First-principles data

Compound	Theory	Ru-C separation at the saddle point for the dissociating bond [Å]	Transition-state C–H distance for the bond being formed [Å]	Modulus of the imaginary harmonic frequency of the transition structure on a rigid slab [cm-1]	q_Bader(ads) at the TS [e]	ZPE(TS) − ZPE(reactant state) [eV]
reaction between adsorbed Ru(CH3CH(CH2)CH3)Cl3 and adsorbed atomic hydrogen giving adsorbed RuCl3 and CH3CH(CH3)CH3 on the (110) surface of RuAl terminated by aluminum and ruthenium	rev-vdW-DF2	2.25	1.52	567	-1.25	0.03